Calculated properties

Compound  Space group  Functional  Remark  Energy of mixing ΔE_mix (reference states: TaNb3Se2 and Nb3VSe2, both in space group P4mm) [meV/atom]
TaNb6VSe4  I4mm, #107  r²SCAN+rVV10  doubtful: it includes the strain energy of another functional's geometry  8.232